formula; symmetry; theory; remark; energy of mixing from Pb and Cd in the Fm-3m structure [meV/atom]
PbCd; P4/mmm, tetragonal; LDA; doubtful: it includes the strain energy of another functional's geometry; 74.54